Relaxed structures from a DFT study of interstitial Pt in GaAl3P4 (P-43m)

They can include metastable forms and reference structures, such as a clean host or a free molecule. Learned potentials proposed many of the starting structures, and made any amorphous part.

A periodic cell (Al18Ga6P24Pt, charge +4), relaxed in r2SCAN:
49
Lattice="-5.4726 -5.4726 5.4726 -5.4726 5.4726 5.4726 -5.4726 0 -10.9453" pbc="T T T"
P -6.813 -1.355 -9.536
P -6.839 1.364 -6.812
Al -8.379 -2.606 -5.619
Ga -5.449 -0.001 -5.48
Al -8.262 2.745 -5.507
P -9.505 -4.121 -4.11
P -6.845 -1.463 -4.101
P -12.295 -1.36 -4.09
P -9.586 1.359 -4.107
P -4.107 1.361 -4.104
Al -10.963 -2.748 -2.732
Al -8.222 0.008 -2.746
Al -2.693 0.038 -2.729
Al -10.937 2.725 -2.734
Al -5.304 -2.606 -2.59
P -9.509 -1.442 -1.446
P -6.85 1.366 -1.39
P -4.017 -1.27 -1.285
P -12.367 1.37 -1.312
P -9.636 4.034 -1.304
Ga -10.82 -0.146 -0.148
Al -8.214 -2.75 0
Ga -5.476 0.035 0.019
Al -8.197 2.731 -0.011
P -6.867 -1.356 1.329
P -12.317 -1.308 1.372
Pt -12.326 1.39 1.379
P -9.639 1.362 1.38
P -4.104 1.392 1.367
P -6.863 4.114 1.352
Al -5.506 -2.728 2.702
Al -2.736 0.035 2.719
Al -5.501 2.717 2.708
Al -10.9 -2.727 2.778
Al -8.223 -0.055 2.771
Al -13.791 -0.128 2.869
P -4.196 -1.274 4.019
P -12.266 1.363 4.04
P -6.791 -4.087 4.129
P -9.535 -1.412 4.125
P -6.888 1.391 4.08
P -4.136 4.061 4.076
Ga -5.463 5.398 5.418
Al -8.178 -2.758 5.498
Ga -10.858 -0.083 5.485
Ga -5.525 0.034 5.461
Al -8.175 2.749 5.499
P -9.575 1.39 6.839
Al -8.274 -0.065 8.204

A periodic cell (Al18Ga6P24Pt, charge +2, atomic moments summing to 1.4 μB), relaxed in r2SCAN:
49
Lattice="-5.4726 -5.4726 5.4726 -5.4726 5.4726 5.4726 -5.4726 0 -10.9453" pbc="T T T"
P -6.832 -1.364 -9.555
P -6.841 1.366 -6.834
Al -8.323 -2.633 -5.579
Ga -5.461 0.013 -5.477
Al -8.241 2.732 -5.497
P -9.561 -4.121 -4.113
P -12.31 -1.368 -4.1
P -6.842 -1.381 -4.105
P -9.585 1.364 -4.106
P -4.098 1.364 -4.102
Al -10.962 -2.747 -2.744
Al -8.213 0.018 -2.742
Al -2.704 0.024 -2.735
Al -10.947 2.729 -2.741
Al -5.362 -2.638 -2.636
P -9.526 -1.425 -1.429
P -12.346 1.364 -1.364
P -6.845 1.366 -1.372
P -4.046 -1.303 -1.312
P -9.622 4.048 -1.316
Ga -10.847 -0.115 -0.101
Al -8.204 -2.748 0.003
Ga -5.478 0.023 0.018
Al -8.193 2.732 0.005
P -6.853 -1.366 1.348
P -12.32 -1.383 1.374
Pt -12.335 1.386 1.376
P -9.582 1.361 1.381
P -4.107 1.385 1.366
P -6.846 4.109 1.364
Al -5.491 -2.737 2.712
Al -2.735 0.027 2.716
Al -5.487 2.726 2.725
Al -10.918 -2.744 2.763
Al -13.767 -0.105 2.831
Al -8.207 -0.032 2.761
P -4.166 -1.301 4.044
P -6.815 -4.093 4.113
P -9.552 -1.395 4.109
P -12.287 1.355 4.091
P -6.864 1.38 4.096
P -4.119 4.081 4.089
Ga -5.471 5.428 5.44
Al -8.194 -2.749 5.482
Ga -10.894 -0.05 5.475
Ga -5.509 0.022 5.473
Al -8.189 2.738 5.492
P -9.576 1.377 6.837
Al -8.248 -0.036 8.202

A periodic cell (Al18Ga6P24Pt), relaxed in r2SCAN:
49
Lattice="-5.4726 -5.4726 5.4726 -5.4726 5.4726 5.4726 -5.4726 0 -10.9453" pbc="T T T"
P -6.845 1.392 -6.866
Ga -5.408 0.073 -5.553
Al -8.226 -2.721 -5.465
Al -8.211 2.729 -5.468
P -9.659 -4.176 -4.185
P -6.769 -1.294 -4.181
P -9.58 1.363 -4.105
Al -10.936 -2.723 -2.753
Al -2.754 -0.001 -2.752
Pt -8.192 -2.749 -2.738
Al -5.485 -2.724 -2.722
Al -13.667 -0.001 -2.724
Al -8.211 -0.007 -2.738
Al -10.942 2.73 -2.737
Al -5.48 2.729 -2.735
P -4.111 -1.36 -1.367
P -12.329 1.391 -1.362
P -6.843 1.362 -1.368
P -9.564 4.099 -1.384
P -9.654 -1.297 -1.299
Al -8.194 -2.722 -0.011
Ga -5.471 0.007 0.001
Al -8.211 2.73 -0.006
Ga -11.015 0.071 0.079
P -9.566 -4.081 1.36
P -12.332 -1.375 1.386
P -6.836 -1.36 1.365
P -9.577 1.392 1.391
P -4.096 1.363 1.367
P -6.854 4.073 1.392
Al -5.475 -2.73 2.736
Al -13.683 0.013 2.737
Al -8.211 -0.002 2.732
Al -2.739 -0.003 2.74
Al -5.474 2.705 2.737
P -6.858 -4.105 4.078
P -9.553 -1.398 4.095
P -4.115 -1.36 4.108
P -6.854 1.364 4.105
P -4.094 4.075 4.081
P -12.233 1.291 4.189
Ga -5.547 5.385 5.398
Al -8.193 -2.749 5.479
Ga -5.48 0.008 5.471
Al -8.229 2.726 5.464
Ga -10.871 -0.09 5.55
P -6.839 -1.361 6.837
P -6.868 4.073 6.85
P -9.563 1.37 6.866

A periodic cell (Al18Ga6P24Pt, charge -2), relaxed in r2SCAN with forces of up to 0.15 eV/Å left:
49
Lattice="-5.4726 -5.4726 5.4726 -5.4726 5.4726 5.4726 -5.4726 0 -10.9453" pbc="T T T"
Al -8.203 -0.013 -8.198
P -6.824 1.436 -6.915
P -9.585 -1.367 -6.823
Ga -5.371 0.141 -5.598
Ga -10.949 0.004 -5.464
Al -8.184 2.725 -5.459
Al -8.238 -2.704 -5.364
P -9.718 -4.254 -4.25
P -6.713 -1.198 -4.241
P -12.281 -1.368 -4.087
P -9.566 1.364 -4.095
Al -10.826 -2.711 -2.757
Al -2.782 -0.009 -2.775
Al -5.483 2.734 -2.752
Pt -8.203 -2.746 -2.735
Al -5.589 -2.713 -2.721
Al -8.207 -0.067 -2.742
Al -13.643 -0.009 -2.696
Al -10.935 2.734 -2.721
P -4.143 -1.368 -1.381
P -6.855 1.363 -1.382
P -9.537 4.128 -1.416
P -12.362 1.45 -1.329
P -9.699 -1.196 -1.243
Al -8.18 -2.704 -0.109
Ga -5.475 0.005 -0.007
Al -8.238 2.726 -0.017
Ga -11.05 0.142 0.122
P -9.531 -4.023 1.327
P -6.84 -1.367 1.354
P -12.353 -1.347 1.411
P -4.087 1.347 1.36
P -9.596 1.433 1.439
P -6.866 4.036 1.412
Al -5.476 -2.738 2.738
Al -8.219 -0.011 2.728
Al -13.681 0.111 2.73
Al -5.474 2.686 2.736
P -6.869 -4.148 4.054
P -9.521 -1.435 4.104
P -6.859 1.349 4.111
P -4.089 4.038 4.064
P -12.177 1.215 4.246
Ga -5.585 5.312 5.358
Al -8.156 -2.761 5.488
Al -8.268 2.71 5.459
Ga -10.843 -0.162 5.592
P -6.904 4.034 6.845
P -9.556 1.324 6.893

A periodic cell (Al18Ga6P24Pt, charge -1, atomic moments summing to 0.5 μB), relaxed in r2SCAN:
49
Lattice="-5.4726 -5.4726 5.4726 -5.4726 5.4726 5.4726 -5.4726 0 -10.9453" pbc="T T T"
Al -8.208 -0.008 -8.205
P -6.833 1.41 -6.889
Ga -5.392 0.104 -5.57
Al -8.195 2.726 -5.465
Al -8.234 -2.712 -5.42
P -9.681 -4.21 -4.21
P -6.749 -1.251 -4.204
P -12.297 -1.365 -4.099
P -9.574 1.366 -4.103
Al -10.885 -2.716 -2.754
Al -2.765 -0.006 -2.762
Pt -8.198 -2.741 -2.737
Al -5.534 -2.719 -2.721
Al -13.658 -0.006 -2.713
Al -8.21 -0.026 -2.738
Al -10.94 2.732 -2.73
Al -5.481 2.73 -2.744
P -4.126 -1.363 -1.373
P -6.848 1.366 -1.372
P -9.554 4.112 -1.398
P -9.671 -1.25 -1.275
P -12.347 1.419 -1.347
Al -8.188 -2.713 -0.056
Ga -5.473 0.005 -0.002
Al -8.227 2.727 -0.01
Ga -11.032 0.106 0.098
P -9.548 -4.054 1.344
P -12.341 -1.363 1.397
P -6.838 -1.363 1.361
P -9.588 1.409 1.415
P -4.092 1.356 1.363
P -6.859 4.054 1.4
Al -5.475 -2.736 2.736
Al -8.213 -0.006 2.732
Al -13.682 0.056 2.735
Al -5.473 2.698 2.736
P -6.862 -4.128 4.067
P -9.537 -1.417 4.099
P -4.115 -1.362 4.112
P -6.854 1.357 4.108
P -4.09 4.057 4.074
P -12.21 1.257 4.212
Ga -5.562 5.35 5.381
Al -8.175 -2.755 5.482
Ga -5.479 0.005 5.475
Al -8.247 2.719 5.46
Ga -10.859 -0.125 5.567
P -6.884 4.054 6.846
P -9.56 1.347 6.877

A periodic cell (Al18Ga6P24Pt, charge +1, atomic moments summing to 0.6 μB), relaxed in r2SCAN with forces of up to 0.15 eV/Å left:
49
Lattice="-5.4726 -5.4726 5.4726 -5.4726 5.4726 5.4726 -5.4726 0 -10.9453" pbc="T T T"
P -6.838 1.378 -6.852
Al -8.217 -2.686 -5.521
Ga -5.448 0.043 -5.501
Al -8.215 2.722 -5.485
P -9.775 -4.007 -4.304
P -6.836 -1.321 -4.111
P -9.587 1.383 -4.114
Pt -8.229 -3.255 -2.721
Al -10.994 -2.692 -2.738
Al -5.423 -2.689 -2.733
Al -2.725 0.027 -2.745
Al -8.209 0.055 -2.738
Al -10.959 2.721 -2.743
Al -5.459 2.721 -2.73
P -9.587 -1.311 -1.362
P -4.079 -1.322 -1.366
P -12.329 1.384 -1.361
P -6.833 1.383 -1.361
P -9.598 4.075 -1.351
P -6.641 -4.008 -1.178
Al -8.207 -2.69 0.043
Ga -5.465 0.012 0.001
Ga -10.978 0.051 0.033
Al -8.206 2.721 0.01
P -9.566 -4.092 1.359
P -12.297 -1.398 1.353
P -1.4 -1.393 1.382
P -6.84 -1.321 1.389
P -9.581 1.382 1.381
P -4.097 1.383 1.354
P -6.856 4.077 1.395
Al -5.474 -2.712 2.734
Al -13.68 -0.15 2.739
Al -2.737 0.029 2.718
Al -5.473 2.706 2.735
Al -8.21 0.028 2.752
P -6.828 -4.094 4.094
P -9.547 -1.393 4.09
P -4.11 -1.319 4.078
P -6.851 1.382 4.116
P -4.091 4.078 4.075
Ga -5.547 5.339 5.396
Al -8.186 -2.74 5.478
Ga -10.875 -0.134 5.547
Ga -5.482 0.013 5.468
Al -8.234 2.733 5.466
P -6.866 -1.324 6.838
P -9.592 1.378 6.848
Al -8.222 0.027 8.215

A periodic cell (Al18Ga6P24Pt, charge +3, atomic moments summing to 0.7 μB), relaxed in r2SCAN:
49
Lattice="-5.4726 -5.4726 5.4726 -5.4726 5.4726 5.4726 -5.4726 0 -10.9453" pbc="T T T"
P -6.849 -1.377 -9.519
P -6.873 1.36 -6.79
Al -8.423 -2.646 -5.555
Ga -5.463 -0.013 -5.48
Al -8.27 2.758 -5.478
P -9.649 -4.12 -4.096
P -6.845 -1.469 -4.103
P -12.333 -1.344 -4.077
P -9.59 1.365 -4.075
Al -2.696 0.035 -2.755
Al -11.025 -2.741 -2.714
Al -8.209 -0.006 -2.742
Al -10.955 2.726 -2.698
P -9.533 -1.438 -1.447
P -6.813 1.36 -1.416
P -4.012 -1.299 -1.322
P -12.368 1.37 -1.267
P -9.616 4.037 -1.301
Ga -10.754 -0.097 -0.08
Al -8.199 -2.752 -0.038
Ga -5.453 0.022 -0.005
Al -8.132 2.738 -0.028
P -9.572 -4.107 1.342
P -6.834 -1.38 1.307
P -6.826 4.126 1.341
P -12.318 -1.298 1.372
Pt -12.335 1.382 1.372
P -9.488 1.363 1.365
P -4.104 1.383 1.364
Al -10.891 -2.714 2.746
Al -5.502 -2.742 2.704
Al -2.757 0.026 2.739
Al -5.484 2.726 2.715
Al -13.843 -0.089 2.816
Al -8.154 -0.051 2.753
Al -10.739 2.818 2.811
P -4.203 -1.295 4.049
P -12.268 1.362 3.997
P -6.825 -4.088 4.114
P -9.521 -1.392 4.094
P -6.856 1.387 4.097
P -4.153 4.08 4.107
Ga -10.859 -0.059 5.449
Ga -5.524 5.411 5.446
Al -8.194 -2.745 5.491
Ga -5.518 0.033 5.491
Al -8.181 2.736 5.497
P -9.574 1.381 6.838
Al -8.28 -0.042 8.24

A periodic cell (Al18Ga6P24Pt, charge +2), relaxed in r2SCAN with forces of up to 0.17 eV/Å left:
49
Lattice="-5.4726 -5.4726 5.4726 -5.4726 5.4726 5.4726 -5.4726 0 -10.9453" pbc="T T T"
P -6.872 1.312 -6.804
Al -8.039 -2.605 -5.673
Ga -10.954 0.009 -5.462
Ga -5.377 0.016 -5.516
Al -8.214 2.711 -5.457
P -9.973 -4.021 -4.157
P -4.065 1.34 -4.097
P -9.565 1.351 -4.115
P -12.313 4.098 -4.099
P -6.817 -1.326 -4.048
Pt -8.049 -3.438 -3.347
Al -10.916 2.716 -2.786
Al -8.233 0.031 -2.692
Al -2.702 -0.01 -2.748
Al -5.437 2.675 -2.735
Al -11.114 -2.624 -2.635
P -15.006 -1.39 -1.398
P -4.061 -1.327 -1.352
P -12.27 1.351 -1.428
P -6.823 1.359 -1.359
P -9.565 4.041 -1.358
P -6.78 -4.009 -1.309
P -9.606 -1.347 -1.343
Al -8.234 -2.69 0.04
Ga -10.942 0.037 0.034
Ga -5.463 0 0.007
Al -8.17 2.702 0.022
P -12.239 -1.452 1.341
P -6.837 -1.344 1.372
P -9.545 1.368 1.383
P -4.095 1.362 1.363
P -6.819 4.1 1.361
Al -5.492 -2.734 2.707
Al -8.181 0.014 2.746
Al -2.746 -0.001 2.715
Al -5.451 2.722 2.723
Al -10.823 2.759 2.757
Al -13.441 -0.257 2.91
P -6.844 -4.09 4.079
P -9.535 -1.403 4.061
P -4.141 -1.365 4.087
P -6.818 1.376 4.105
Ga -5.535 5.36 5.34
Al -8.192 2.738 5.447
Al -8.211 -2.751 5.475
Ga -10.845 -0.099 5.487
P -6.899 -1.324 6.824
P -9.59 1.413 6.807
Al -8.246 0.042 8.18

A periodic cell (Al18Ga6P24Pt, charge +2, atomic moments summing to 1.2 μB), relaxed in r2SCAN with forces of up to 0.20 eV/Å left:
49
Lattice="-5.4726 -5.4726 5.4726 -5.4726 5.4726 5.4726 -5.4726 0 -10.9453" pbc="T T T"
P -6.9 1.341 -6.839
Al -8.228 -2.754 -5.614
Ga -5.41 0.057 -5.569
Al -8.249 2.701 -5.467
P -9.768 -4.124 -4.109
P -6.861 -1.247 -4.097
P -4.135 1.343 -4.081
P -9.622 1.36 -4.111
Pt -7.86 -3.162 -3.138
Al -10.981 2.715 -2.762
Al -11.058 -2.705 -2.708
Al -2.75 -0.018 -2.741
Al -8.274 0.054 -2.696
Al -5.505 2.701 -2.723
P -9.622 -1.377 -1.356
P -4.117 -1.367 -1.353
P -12.329 1.336 -1.397
P -9.605 4.059 -1.371
P -6.861 1.362 -1.347
P -6.861 -4.113 -1.224
Ga -10.983 0.005 0.017
Ga -5.501 -0.013 0.006
Al -8.213 2.718 0.01
Al -8.265 -2.704 0.073
P -12.313 -1.423 1.343
P -6.856 -1.363 1.384
P -1.408 -1.39 1.373
P -9.572 1.338 1.359
P -4.131 1.349 1.356
P -6.866 4.079 1.38
Al -5.507 -2.756 2.724
Al -13.681 -0.156 2.711
Al -8.216 -0.012 2.75
Al -2.775 -0.012 2.716
Al -10.837 2.718 2.726
Al -5.493 2.694 2.729
P -6.863 -4.118 4.091
P -9.575 -1.413 4.082
P -4.154 -1.367 4.087
P -6.864 1.355 4.106
P -4.103 4.062 4.074
Ga -5.559 5.34 5.359
Al -8.228 -2.772 5.474
Ga -10.864 -0.126 5.533
Ga -5.512 -0.01 5.476
Al -8.227 2.709 5.466
P -6.892 -1.37 6.821
P -9.601 1.366 6.837
Al -8.241 -0.013 8.189

A periodic cell (Al18Ga6P24Pt, charge +1, atomic moments summing to 0.6 μB), relaxed in r2SCAN with forces of up to 0.16 eV/Å left:
49
Lattice="-5.4726 -5.4726 5.4726 -5.4726 5.4726 5.4726 -5.4726 0 -10.9453" pbc="T T T"
P -9.53 -1.42 -6.856
P -6.828 1.39 -6.823
Al -8.177 -2.755 -5.465
Ga -5.459 0.035 -5.459
Al -8.114 2.781 -5.451
Ga -10.975 -5.391 -5.437
Ga -10.781 -0.235 -5.306
P -9.57 -4.065 -4.088
P -12.34 -1.399 -4.07
P -6.821 -1.362 -4.123
P -9.486 1.461 -3.982
Al -10.929 -2.733 -2.703
Al -5.47 -2.716 -2.741
Al -13.65 0.041 -2.749
Al -8.15 -0.043 -2.717
Al -2.752 0.044 -2.735
Al -10.965 2.809 -2.696
P -6.844 -4.07 -1.383
P -9.564 -1.356 -1.366
P -4.148 -1.3 -1.387
P -12.298 1.382 -1.373
P -6.858 1.414 -1.379
P -9.58 4.159 -1.361
P -15.06 -1.276 -1.342
Al -8.2 -2.723 -0.002
Ga -10.927 0.026 -0.023
Ga -5.505 0.047 -0.026
Al -8.229 2.769 -0.02
P -6.824 -1.357 1.35
P -9.591 1.404 1.337
P -4.097 1.39 1.32
P -6.875 4.171 1.329
P -9.579 -4.063 1.372
P -12.289 -1.303 1.378
P -1.4 -1.31 1.395
Al -8.273 -0.05 2.639
Al -5.422 2.843 2.567
Al -10.952 -2.706 2.731
Al -5.479 -2.732 2.727
Al -13.683 0.033 2.739
Al -2.768 0.067 2.769
P -7.136 1.53 3.944
P -6.845 -4.072 4.092
P -9.588 -1.345 4.103
Pt -5.187 2.084 4.931
Al -8.214 -2.721 5.435
Ga -10.95 0.05 5.444
Al -8.308 2.843 5.507
P -9.584 1.373 6.848

A periodic cell (Al18Ga6P24Pt, charge +1, atomic moments summing to 0.6 μB), relaxed in r2SCAN with forces of up to 0.22 eV/Å left:
49
Lattice="-5.4726 -5.4726 5.4726 -5.4726 5.4726 5.4726 -5.4726 0 -10.9453" pbc="T T T"
Ga -5.521 0.038 -10.895
Al -8.188 -0.033 -8.182
P -9.553 -1.393 -6.828
P -6.824 1.368 -6.829
P -9.587 4.124 -6.779
Ga -5.46 -0.017 -5.467
Al -8.184 2.744 -5.451
Al -8.191 -2.733 -5.438
P -9.559 -4.112 -4.099
P -6.83 -1.366 -4.09
P -9.565 1.377 -4.109
P -12.318 4.096 -4.098
P -12.049 -1.192 -3.964
Al -8.209 -0.001 -2.751
Al -2.741 0 -2.772
Al -10.849 -2.751 -2.669
Al -13.712 0.14 -2.703
Al -10.931 2.742 -2.743
P -4.088 -1.37 -1.399
P -6.859 1.402 -1.413
P -9.571 4.112 -1.386
P -9.52 -1.357 -1.33
P -12.283 1.399 -1.339
Ga -5.547 -0.04 -0.128
Al -8.177 -2.744 0.011
Ga -10.924 -0.004 0.001
Al -8.222 2.746 -0.023
P -6.858 4.115 1.333
P -9.567 -4.099 1.355
P -6.828 -1.358 1.365
P -12.306 -1.35 1.356
P -4.21 1.223 1.419
P -9.57 1.383 1.35
Al -10.951 -2.731 2.684
Al -5.456 -2.706 2.723
Al -13.663 -0.001 2.741
Al -8.202 0.021 2.697
Al -10.939 2.726 2.727
Al -5.551 2.753 2.713
P -9.6 -1.345 4.033
P -6.825 -4.111 4.067
P -12.3 1.37 4.101
P -6.872 1.39 4.099
Al -8.358 -2.86 5.277
Ga -5.412 0.078 5.37
Ga -10.939 -0.007 5.459
Al -8.221 2.758 5.476
P -9.598 1.4 6.817
Pt -8.465 -2.309 7.595

A periodic cell (Al18Ga6P24Pt), relaxed in r2SCAN with forces of up to 0.14 eV/Å left:
49
Lattice="-5.4726 -5.4726 5.4726 -5.4726 5.4726 5.4726 -5.4726 0 -10.9453" pbc="T T T"
P -6.823 1.39 -6.888
Ga -5.397 0.071 -5.56
Al -8.203 -2.698 -5.517
Al -8.19 2.742 -5.503
P -9.59 -4.119 -4.182
P -6.769 -1.311 -4.215
P -9.558 1.377 -4.139
Al -10.926 -2.7 -2.763
Al -13.651 0.002 -2.754
Al -8.205 0.01 -2.754
Al -2.727 0.007 -2.773
Al -10.925 2.739 -2.768
Al -5.46 -2.714 -2.742
Pt -8.149 -2.61 -2.57
P -4.087 -1.348 -1.389
P -12.316 1.397 -1.398
P -6.822 1.377 -1.398
P -9.554 4.11 -1.411
P -9.694 -1.265 -1.307
Al -8.191 -2.704 -0.016
Ga -5.453 0.017 -0.028
Al -8.196 2.741 -0.038
Ga -11.012 0.108 0.07
P -9.548 -4.081 1.339
P -6.82 -1.348 1.342
P -4.082 1.378 1.342
P -12.314 -1.362 1.358
P -9.555 1.405 1.369
P -6.832 4.084 1.359
Al -10.93 -2.729 2.71
Al -5.462 -2.722 2.706
Al -13.66 0.017 2.718
Al -8.191 0.01 2.71
Al -2.721 0.009 2.709
Al -5.458 2.722 2.717
P -6.832 -4.098 4.06
P -9.538 -1.382 4.072
P -4.105 -1.346 4.069
P -12.213 1.282 4.144
P -6.835 1.375 4.084
Al -8.179 -2.741 5.447
Ga -5.461 0.016 5.447
Al -8.203 2.742 5.444
Ga -5.494 5.437 5.406
Ga -10.855 -0.069 5.525
P -6.826 -1.356 6.804
P -9.542 1.38 6.839
P -6.836 4.099 6.819
P -9.555 -1.376 9.537

A periodic cell (Al18Ga6P24Pt), relaxed in r2SCAN with forces of up to 0.18 eV/Å left:
49
Lattice="-5.4726 -5.4726 5.4726 -5.4726 5.4726 5.4726 -5.4726 0 -10.9453" pbc="T T T"
P -6.832 -1.328 -9.583
Pt -5.1 0.394 -7.677
P -7.009 1.513 -6.84
Al -8.176 -2.667 -5.502
Al -8.242 2.837 -5.393
Ga -5.487 0.046 -5.303
P -9.543 -4.052 -4.19
P -6.853 -1.353 -4.06
P -9.581 1.388 -4.11
Al -5.45 -2.711 -2.714
Al -10.958 -2.631 -2.745
Al -13.671 0.038 -2.732
Al -2.725 0.035 -2.711
Al -8.216 0.053 -2.719
Al -10.925 2.752 -2.739
P -15.04 -1.329 -1.369
P -9.572 -1.317 -1.363
P -4.091 -1.341 -1.362
P -12.305 1.406 -1.37
P -6.829 1.395 -1.356
P -9.441 3.971 -1.37
P -6.812 -4.06 -1.34
Al -8.219 -2.706 -0.004
Ga -5.472 0.018 -0.005
Ga -10.928 0.052 -0.002
Al -8.138 2.737 0.09
P -4.121 1.407 1.346
P -9.553 -4.046 1.429
P -12.269 -1.321 1.375
P -6.842 -1.343 1.367
P -9.563 1.392 1.395
P -6.811 4.155 1.406
Al -5.469 -2.699 2.731
Al -13.594 0.035 2.745
Al -8.196 0.021 2.748
Al -2.758 0.058 2.717
Al -5.451 2.767 2.75
Al -10.939 -2.687 2.775
P -6.852 -4.045 4.097
P -9.568 -1.323 4.125
P -4.094 -1.333 4.083
P -6.831 1.402 4.097
Ga -5.479 -5.424 5.423
Ga -5.459 0.031 5.449
Al -8.211 -2.697 5.481
Ga -10.925 0.042 5.494
Al -8.197 2.762 5.473
P -6.843 -1.31 6.819
P -9.563 1.41 6.853

A periodic cell (Al18Ga6P24Pt, charge +2), relaxed in r2SCAN with forces of up to 0.16 eV/Å left:
49
Lattice="-5.4726 -5.4726 5.4726 -5.4726 5.4726 5.4726 -5.4726 0 -10.9453" pbc="T T T"
Al -8.231 0.075 -8.172
P -9.508 -1.427 -6.862
P -6.819 1.39 -6.821
Al -8.165 -2.767 -5.466
Ga -5.451 0.034 -5.456
Ga -10.984 -5.388 -5.425
Al -8.062 2.788 -5.436
Ga -10.745 -0.278 -5.299
P -9.562 -4.075 -4.093
P -12.323 -1.41 -4.057
P -6.82 -1.361 -4.132
P -9.517 1.511 -4.043
Al -10.91 -2.747 -2.698
Al -5.479 -2.716 -2.74
Al -13.628 0.032 -2.74
Al -8.158 -0.04 -2.746
Al -2.759 0.038 -2.727
Al -10.977 2.824 -2.691
P -6.835 -4.075 -1.375
P -9.552 -1.346 -1.377
P -4.167 -1.296 -1.382
P -12.285 1.374 -1.372
P -6.867 1.437 -1.404
P -9.578 4.166 -1.368
P -15.064 -1.311 -1.304
Al -8.192 -2.721 -0.009
Ga -10.911 0.024 -0.03
Ga -5.527 0.063 -0.036
Al -8.233 2.777 -0.036
P -6.817 -1.353 1.347
P -9.588 1.422 1.329
P -4.084 1.382 1.308
P -6.884 4.151 1.343
P -9.565 -4.065 1.368
P -12.262 -1.284 1.385
P -1.408 -1.305 1.401
Al -5.346 2.877 2.53
Al -8.294 -0.062 2.6
Al -10.932 -2.704 2.719
Al -5.49 -2.729 2.745
Al -13.674 0.037 2.741
P -7.234 1.518 4.013
P -6.846 -4.083 4.093
P -9.574 -1.336 4.115
Pt -5.301 2.052 4.874
Al -8.193 -2.723 5.434
Ga -10.951 0.044 5.451
Al -8.371 2.879 5.565
P -9.602 1.348 6.884

A periodic cell (Al18Ga6P24Pt, charge +1, atomic moments summing to 0.6 μB), relaxed in r2SCAN with forces of up to 0.14 eV/Å left:
49
Lattice="-5.4726 -5.4726 5.4726 -5.4726 5.4726 5.4726 -5.4726 0 -10.9453" pbc="T T T"
P -6.889 1.347 -6.829
Al -8.166 -2.671 -5.611
Ga -5.439 0.028 -5.517
Al -8.248 2.707 -5.463
P -9.891 -4.038 -4.216
P -6.849 -1.298 -4.106
P -9.612 1.354 -4.109
P -4.11 1.35 -4.105
Pt -7.997 -3.354 -3.224
Al -2.753 -0.02 -2.752
Al -10.974 2.713 -2.764
Al -11.071 -2.687 -2.704
Al -8.247 0.028 -2.724
Al -5.48 2.686 -2.731
P -9.612 -1.367 -1.36
P -4.108 -1.367 -1.363
P -12.325 1.346 -1.395
P -6.857 1.355 -1.356
P -9.609 4.059 -1.364
P -6.784 -4.091 -1.233
Al -8.233 -2.715 0.043
Ga -10.977 0.009 0.024
Ga -5.482 -0.014 0.001
Al -8.221 2.703 0.013
P -12.305 -1.435 1.357
P -6.857 -1.358 1.379
P -1.417 -1.397 1.372
P -9.589 1.355 1.379
P -4.119 1.359 1.358
P -6.858 4.073 1.373
Al -5.511 -2.75 2.725
Al -8.217 -0.003 2.742
Al -2.77 -0.004 2.722
Al -5.489 2.7 2.731
Al -10.902 2.723 2.757
Al -13.541 -0.188 2.871
P -6.878 -4.122 4.079
P -9.573 -1.408 4.08
P -4.157 -1.361 4.081
P -6.864 1.36 4.105
P -4.118 4.069 4.089
Ga -5.573 5.359 5.381
Al -8.224 -2.761 5.467
Ga -10.876 -0.118 5.523
Ga -5.514 -0.006 5.475
Al -8.239 2.71 5.466
P -6.91 -1.347 6.833
P -9.605 1.363 6.843
Al -8.253 0.004 8.206

A periodic cell (Al18Ga6P24Pt, charge +2), relaxed in r2SCAN with forces of up to 0.24 eV/Å left:
49
Lattice="-5.4726 -5.4726 5.4726 -5.4726 5.4726 5.4726 -5.4726 0 -10.9453" pbc="T T T"
Al -8.173 -0.006 -8.208
P -9.556 -1.36 -6.825
P -6.819 1.316 -6.813
P -9.612 3.995 -6.796
Ga -5.431 -0.041 -5.468
Al -8.181 2.664 -5.46
Ga -10.925 5.445 -5.47
Al -8.287 -2.729 -5.298
P -12.306 -1.459 -4.103
P -6.785 -1.402 -4.07
P -9.543 1.29 -4.108
P -4.087 1.324 -4.093
P -12.282 4.075 -4.091
P -9.584 -4.175 -4.039
Al -10.798 2.775 -2.776
Al -10.942 -2.796 -2.686
Al -8.191 -0.045 -2.706
Al -2.73 -0.034 -2.732
Al -5.464 2.658 -2.72
Pt -13.81 2.057 -2.274
P -9.551 -1.425 -1.354
P -4.093 -1.374 -1.363
P -6.832 1.317 -1.353
P -9.501 4.096 -1.338
P -11.968 1.484 -1.179
Al -8.186 -2.783 0.043
Ga -5.462 -0.035 0.012
Al -8.195 2.668 0.016
Ga -10.86 -0.162 0.136
P -12.324 -1.44 1.416
P -6.851 -1.365 1.383
P -9.555 1.329 1.413
P -4.1 1.319 1.385
P -6.853 4.019 1.416
Al -5.569 -2.769 2.748
Al -13.624 -0.016 2.781
Al -8.215 -0.044 2.772
Al -5.481 2.641 2.758
Al -10.902 2.697 2.775
P -6.838 -4.163 4.121
P -9.563 -1.442 4.111
P -6.861 1.319 4.124
P -12.267 1.353 4.152
Al -8.179 2.753 5.439
Al -8.215 -2.82 5.475
Ga -11.003 -0.187 5.453
Ga -5.542 -0.004 5.524
P -9.664 1.442 6.751
Al -8.406 -0.268 8.067
